According to DFT-PBEsol, ScAl3O6 (P-3m1) (-1% biaxial strain in the (0001) plane) has a lowest optical phonon at the zone centre (negative if imaginary) of 138.5 cm⁻¹, a mean electronic relative permittivity of 3.686, a long-wavelength refractive index (mean over directions) of 1.920 and a birefringence (extraordinary less ordinary index) of -0.074.

At the MACE-MPA-0 (machine-learned potential) level, Na6CO (P-6m2) shows a lowest optical phonon at the zone centre (negative if imaginary) of -91.80 cm⁻¹.